DFT results

At the ωB97M-V/C-PCM//B3LYP-D4 level, the oxidation of the Si–Ge bond in SiH2(OH)-GeH3 (a cluster model of SiGe) by aqueous H2O2 in the presence of HCl (3 further explicit waters, etchant at 1 mol/L, its parts already together, multistep oxidation) (remark: this method missed its lab check) shows a Gibbs free energy of the reactant complex relative to the separated reactants at 25 °C of 21.7 kJ/mol, a Gibbs free energy of the first transition state (Si-O bond formation and 2 H transfers) relative to the separated reactants at 25 °C of 39.0 kJ/mol, a Gibbs free energy of the intermediate (adduct) relative to the separated reactants at 25 °C of 34.5 kJ/mol, a Gibbs free energy of TS2 relative to separated reactants (Ge–O formation, Si–Ge cleavage, O–O cleavage and 2 H transfers, 25 °C) of 85.5 kJ/mol and a ΔG_PC relative to isolated reactants (T = 25 °C) of -452.0 kJ/mol. At the PBE0-D3(BJ)/SMD//B3LYP-D4 level, the aqueous cleavage of the Si-Si bond of Si(OH)3-SiH2PH2 (a cluster model of phosphorus-doped silicon) by HF (3 further explicit waters, etchant at 1 mol/L, associative path) (remark: this method missed its lab check) shows a Gibbs free energy of the reactant complex relative to the separated reactants at 25 °C of 16.2 kJ/mol, a Gibbs free energy of the first transition state (Si-F bond formation) relative to the separated reactants at 25 °C of 56.4 kJ/mol, a free-energy difference at 25 °C (first intermediate, an adduct, minus separated reactants) of 37.9 kJ/mol, a ΔG(TS2, Si–Si cleavage) vs. separated reactants at 25 °C of 72.6 kJ/mol, a ΔG of the second intermediate vs. separated reactants (bond broken, new group bound to the center, 25 °C) of 51.8 kJ/mol and a ΔG(separated reactants → H-transfer TS3) at 25 °C of 50.0 kJ/mol. According to ωB97M-V/SMD//B3LYP-D4, the aqueous cleavage of the Al-As bond of Al(OH)2(H2O)-AsH2 (a cluster model of AlAs) by HF (3 further explicit waters, etchant at 1 mol/L, a path on which the metal first binds the new group) (remark: this method missed its lab check; includes the metal's uptake of water; the metal may hold too few waters) has a Gibbs free energy of the reactant complex relative to the separated reactants at 25 °C of -11.0 kJ/mol, a Gibbs free energy of the first transition state (Al-F bond formation and 2 H transfers) relative to the separated reactants at 25 °C of 18.1 kJ/mol, a G(first intermediate) − G(separated reactants) at 25 °C (intermediate with the bond intact and a new non-water group on the metal) of -46.3 kJ/mol, a free energy of the second transition state (2 hydrogen transfers) with respect to the isolated reactants at 25 °C of 6.3 kJ/mol, a Gibbs energy of the 2nd intermediate with respect to the infinitely separated reactants at 25 °C (bond retained, new group other than water coordinated to the metal) of -61.8 kJ/mol and a ΔG‡ for Al-As bond cleavage via TS3 measured from the separated reactants at 25 °C of -60.1 kJ/mol. According to ωB97M-V/SMD//B3LYP-D4, Si-N bond breaking by H2O (aqueous, Si3N4 cluster model Si(OH)3-NHSiH3) (6 further explicit waters, in pure water, associative path) (remark: this method missed its lab check) has a Gibbs free energy of the reactant complex relative to the separated reactants at 25 °C of 10.6 kJ/mol, a Gibbs free energy of the first transition state (Si-O bond formation) relative to the separated reactants at 25 °C of 68.2 kJ/mol, a Gibbs free energy of the intermediate (adduct) relative to the separated reactants at 25 °C of 67.3 kJ/mol, a ΔG(isolated reactants → transition state 2) for cleavage of the Si–N bond at 25 °C of 71.1 kJ/mol and a ΔG_PC relative to isolated reactants (T = 25 °C) of -18.3 kJ/mol.